Computed values

BIr6Ti2 [#225], neutral B vacancy (V_B), 36-atom cell, from the pure elements
functional: DFT-PBEsol
formation energy: 0.26 eV

sodalite-type Al6Cd4O12S, neutral Al vacancy (V_Al), 46-atom cell, from the pure elements
functional: MACE-MPA-0 (machine-learned potential)
formation energy: 11.29 eV

Hf2ZrNbN4 [P4/mmm], neutral N vacancy (next to 4 Hf and 2 Zr), 32-atom cell, from the pure elements
functional: PET-OMat-S (machine-learned potential)
formation energy: 3.52 eV

Al4Au2SiY [#129], neutral Al on the Au site (Al_Au) (8-fold site), 32-atom cell, from the pure elements
functional: DFT-r2SCAN
formation energy: 2.60 eV

Hf2TiNi4Ge4 [Immm], neutral Ge vacancy (9-fold site), 33-atom cell, from the pure elements
functional: r²SCAN+rVV10
formation energy: 2.60 eV

Cu2Mg3P4Zn2 [#164], neutral P vacancy (V_P) (7-fold site), 33-atom cell, from the pure elements
functional: r²SCAN+D3(BJ)-ATM
formation energy: 2.59 eV

C3Mo2Zr2 [#160], neutral Mo vacancy (V_Mo) (3-fold site), 28-atom cell, from the pure elements
functional: DFT-PBEsol
formation energy: 2.85 eV

Fe4GaTi3 [#123], neutral Ti vacancy (V_Ti) (14-fold site), 32-atom cell, from the pure elements
functional: MACE-MPA-0 (machine-learned potential)
formation energy: 3.78 eV

HfInZr6 [#123], neutral In vacancy (V_In), 32-atom cell, from the pure elements
functional: DFT-PBEsol
formation energy: 3.41 eV

C2CrNb2W [#99], neutral C self-interstitial (C_i), 24-atom cell, from the pure elements
functional: DFT-HSE06
remark: doubtful: it includes the strain energy of another functional's geometry
formation energy: 1.09 eV

Al5AsIn2Sb6 [#44], neutral O interstitial defect (O_i), 28-atom cell, from the pure elements
functional: DFT-PBEsol
formation energy: -1.97 eV

GeIn2O7Si [#8], neutral Si on the Ge site (Si_Ge), 44-atom cell, from the pure elements
functional: DFT-HSE06
formation energy: -3.61 eV